Computed values

| compound | space group | case | functional | remark | result | expt. |
|---|---|---|---|---|---|---|
| buetschliite (K2CaC2O6) | - | (0001) biaxial strain, ε = -1.5% | mBJ | doubtful | hole eff. mass (directional harmonic avg.) 2.829 m_e | - |
| In2GaAlSe6 | R3 | - | MACE-MPA-0 (machine-learned potential) | - | E_f -0.5 eV atom⁻¹ | - |
| Mg6CdZnO8 | P4/mmm | (001) biaxial strain, ε = -0.75% | PET-MAD-S 1.6 (machine-learned potential) | - | atomic volume 10 A^3/atom | - |
| AlB7N8 | P-6m2 | external pressure of 1.5 GPa | PBE+D3(BJ) | - | atomic volume 9 A^3/atom | - |
| C54 titanium disilicide | - | external pressure of 1.5 GPa | WC | - | calculated bandgap energy 0.0 eV | TiSi2 (face-centred orthorhombic, Fddd) at ambient pressure: band gap 0 eV (a metal, no gap) |
| cubic perovskite barium zirconate | - | - | DFT-HSE06 | - | calculated direct gap Eg,dir 4.989 eV | smallest direct gap 5.3 eV (cubic perovskite, Γ-Γ) |
| rutile zinc fluoride | P4_2/mnm | +2.25% shear, axes [001] and [100] | DFT-r2SCAN | - | min. optical phonon freq. at Γ (imag. as negative) 57.69 cm-1; average high-frequency dielectric constant 2.417; long-wavelength refractive index n∞ averaged over polarisation directions 1.555 | unstrained ZnF2 (rutile, P42/mnm): refractive index 1.497 (single crystal) |
| Ta6Mn16Si7 | R-3m | - | DFT-PBE | - | largest on-site spin moment 1.810 μ_B | - |